DFT results

[r²SCAN] Nb5Mo3 (P4/mmm), +1% biaxial strain in the (100) plane: lowest ω_opt(Γ) (< 0 if imaginary) = 42.98 cm^-1
[GGA-PBEsol] AlBAs2 (P-4m2), -3% equibiaxial strain in (100): lowest ω_opt(Γ) (< 0 if imaginary) = 59.58 cm^-1
[GGA-PBEsol] Sr2Au (I4/mcm): lowest ω_opt(Γ) (< 0 if imaginary) = 20.49 cm^-1, phonon-limited in-plane resistivity ρ_ab at 300 K = 37.30 μΩ·cm, phonon-limited resistivity along the c axis at 300 K = 33.94 μΩ·cm, electron-phonon coupling constant λ = 0.342, electron mean free path (EMFP) at 300 K = 6.025 nm
[GGA-PBEsol] MgCd2Zn2S5 (Imm2), -1% biaxial strain in the (001) plane: lowest ω_opt(Γ) (< 0 if imaginary) = 41.62 cm^-1